## tetragonal ZnIn2Te4(100) with a tetragonal TlInSe2(211) overlayer
r2SCAN+rVV10 with HSE06 band edges results
hole barrier from TlInSe2 into ZnIn2Te4: 0.942 eV
electron barrier from ZnIn2Te4 into TlInSe2: 0.444 eV

## Ga0.5625Al0.4375As/Ge0.875Si0.125 heterostructure, coherently strained to (110)-oriented GaAs
HSE06+SOC results
hole barrier from Ga0.5625Al0.4375As into Ge0.875Si0.125: -0.796 eV
calculated band gap of Ga0.5625Al0.4375As: 1.92 eV
calculated band gap of Ge0.875Si0.125: 0.764 eV

## tetragonal SnO2(100) with a monoclinic ZnWO4(010) overlayer, lattice match 2
r2SCAN+rVV10 with HSE06 band edges results
hole barrier from ZnWO4 into SnO2: -0.0681 eV
electron barrier from SnO2 into ZnWO4: 1.43 eV

## cubic SrF2(110) on a cubic BaSnO3(100) substrate, lattice match 4
r2SCAN+rVV10 results
work of interfacial separation: 0.974 J/m2
shortest distance across the interface: 2.13 Å
interfacial dipole: -1.05 eV

## orthorhombic MoO3(100) with a tetragonal Zn3P2(100) overlayer
r2SCAN+rVV10 with HSE06 band edges results
hole barrier from Zn3P2 into MoO3: 2.80 eV
electron barrier from MoO3 into Zn3P2: 0.769 eV

## Ir(111) on HfO2(−111) (baddeleyite structure)
r2SCAN+rVV10 results
remark: this method failed a lab check: a work of adhesion's change between two substrates
work of separation (WoS): 1.45 J/m2
work of adhesion (lesser of the work of separation and twice the metal surface energy): 1.45 J/m2
Young's contact angle: 120 °

## Pnma PdSi(111) on P-3m1 Ag2F(01-11)
r2SCAN+rVV10 results
work of interfacial separation: 1.83 J/m2
shortest distance across the interface: 1.68 Å
work function of PdSi minus that of Ag2F: 0.159 eV

## hexagonal Re(0001) contact on trigonal Nd2O2Se(0001)
r2SCAN+rVV10 with HSE06 band edges results
remark: this method failed a lab check: a barrier's change between two metals on one substrate; 4f levels left out
n-SBH: 1.28 eV
p-SBH: 1.70 eV